First-principles data

MoRh2Zn in P4/mmm by vdW-DF-cx (remark: without LO-TO splitting) -> highest-frequency Γ mode without LO–TO splitting 253 cm^-1